| compound | case | theory | remark | result |
|---|---|---|---|---|
| m-hafnia | fluorine–lanthanum complex (F_{O}–La_{Hf}), charge -1, spin 1/2, on the O site with 3 Hf at a mean 2.08 Å, about C1 symmetry, nucleus: Hf with 7 O at 2.05 to 2.23 Å, 3.36 Å from the atom with the most spin | DD-PBE0 on HSE06 geometries | this charge is never the stable one | net spin on the atom (in its Voronoi cell) 0.030 electrons |
| 4H-silicon carbide | arsenic–silicon complex (As_{Si}–Si_{C}), 4H polytype, charge 0, spin 1/2, on the hexagonal site of C and the quasi-cubic site of Si, about Cs symmetry, nucleus: Si with 4 C at 1.86 to 1.89 Å, 2.81 Å from the atom with the most spin, mean of 2 alike | DFT-HSE06 | this charge is never the stable one | net spin on the atom (in its Voronoi cell) 0.025 electrons; net s spin on the atom (in its PAW sphere) 0.002 electrons; net d spin on the atom (in its PAW sphere) 0.004 electrons |
| Si (silicon) | gold–tellurium complex (Au_{Si}–Te_{Si}), charge 0, spin 1/2, about Cs symmetry, nucleus: Te with 3 Si at 2.56 to 2.57 Å and 1 Au at 2.75 Å, part of the defect, 2.75 Å from the atom with the most spin | PBEsol on HSE06 geometries | - | net spin on the atom (in its Voronoi cell) 0.010 electrons |